Calculated properties

Crystal & Space group & Method & Result \\
\hline
Ca$_2$RhNbO$_6$ & P2$_1$/c & r2SCAN & mean phonon frequency (Ca) 207 cm-1; mean phonon frequency (Rh) 253 cm-1; mean phonon frequency (Nb) 254 cm-1; mean phonon frequency (O) 430 cm-1 \\
HgC$_3$NH$_4$Cl$_2$ & P$\bar{1}$ & r²SCAN+rVV10 & mean phonon frequency (N) 708 cm-1; mean phonon frequency (H) 1629 cm-1; mean phonon frequency (Hg) 67 cm-1; mean phonon frequency (C) 834 cm-1; mean phonon frequency (Cl) 157 cm-1 \\
Ge$_2$SbSe$_3$ & P2$_1$/m & r²SCAN+rVV10 & mean phonon frequency (Ge) 137 cm-1; mean phonon frequency (Sb) 106 cm-1; mean phonon frequency (Se) 130 cm-1 \\
MgMnSbO6 & P-31c & r²SCAN+U & mean phonon frequency (Mg) 257 cm-1; mean phonon frequency (Mn) 299 cm-1; mean phonon frequency (Sb) 189 cm-1; mean phonon frequency (O) 447 cm-1 \\
GaSiPS & P3m1 & r²SCAN+rVV10 & mean phonon frequency (Ga) 179 cm-1; mean phonon frequency (Si) 346 cm-1; mean phonon frequency (P) 293 cm-1; mean phonon frequency (S) 272 cm-1 \\
Ba4Ir3O10 & P21/c & r2SCAN & mean phonon frequency (Ba) 97 cm-1; mean phonon frequency (Ir) 180 cm-1; mean phonon frequency (O) 393 cm-1 \\
zinc tin arsenide & P$\bar{4}$m2 & r²SCAN+rVV10 & mean phonon frequency (Zn) 150 cm-1; mean phonon frequency (Sn) 136 cm-1; mean phonon frequency (As) 174 cm-1 \\
Rb$_2$Se$_2$ & P$\bar{6}$2m & r²SCAN+rVV10 & mean phonon frequency (Rb) 75 cm-1; mean phonon frequency (Se) 107 cm-1 \\
ordered InAs$_{0.75}$P$_{0.25}$ & P$\bar{4}$3m & r²SCAN+rVV10 & mean phonon frequency (In) 121 cm-1; mean phonon frequency (As) 175 cm-1; mean phonon frequency (P) 282 cm-1 \\
ordered Mg$_{0.5}$Zn$_{0.5}$Se & Pnma & r²SCAN+rVV10 & mean phonon frequency (Mg) 248 cm-1; mean phonon frequency (Zn) 140 cm-1; mean phonon frequency (Se) 140 cm-1 \\
CrW$_2$Se$_2$S$_4$ & R3m & r²SCAN+rVV10 & mean phonon frequency (Cr) 263 cm-1; mean phonon frequency (W) 173 cm-1; mean phonon frequency (Se) 167 cm-1; mean phonon frequency (S) 334 cm-1 \\
szomolnokite (FeSO4·H2O) & C2/c & r²SCAN+U & mean phonon frequency (Fe) 197 cm-1; mean phonon frequency (H) 1700 cm-1; mean phonon frequency (S) 686 cm-1; mean phonon frequency (O) 496 cm-1 \\